monoclinic SmTiO3Cl [#12]
functional: DFT-r2SCAN
mean Sm Bader volume: 15.9 Å3
mean Ti Bader volume: 7.0 Å3
mean O Bader volume: 14.0 Å3
mean Cl Bader volume: 28.2 Å3

C11H16Cl3N3OV [P21]
functional: r²SCAN+rVV10
number of electrons in occupied 2p states per C atom: 2.8
normalized first moment of the occupied C 2p projected density of states about the VBM: -5.45 eV
number of electrons in occupied 2p states per O atom: 4.5
normalized first moment of the occupied O 2p projected density of states about the VBM: -3.63 eV
number of electrons in occupied 3p states per Cl atom: 5.6
normalized first moment of the occupied Cl 3p projected density of states about the VBM: -2.44 eV

orthorhombic Sc4RhZn3 [#47]
functional: DFT-r2SCAN
average Bader charge of Sc: 1.48 e
average Bader charge of Rh: -2.00 e
average Bader charge of Zn: -1.31 e

monoclinic AcSCl [#14]
functional: r²SCAN+rVV10
average volume per atom: 31.4 Å^3/atom

tetragonal CoNi2Pd [#123]
functional: DFT-r2SCAN
reflectance (λ = 450 nm): 65 %
reflectance (λ = 550 nm): 69 %
reflectance (λ = 633 nm): 75 %
reflectance (λ = 650 nm): 76 %

CaRu2Si2 [Fddd]
functional: DFT-r2SCAN
bulk resistivity times mean free path along the axis where the product is largest: 124 ×10⁻¹⁶ Ω m²

rhombohedral Ba2BiBr [#166]
functional: r²SCAN+rVV10
m_e* in the ab plane: 0.43 m₀
m_e*[001]: 0.38 m₀

hexagonal Y3Sc3CoIn2 [#189]
functional: DFT-r2SCAN
G-modulus: 31.0 GPa
Young's modulus E: 79.9 GPa
ν: 0.29
crystal density: 5.10 g/cm³
bulk modulus under hydrostatic loading: 63.6 GPa
A_U: 0.43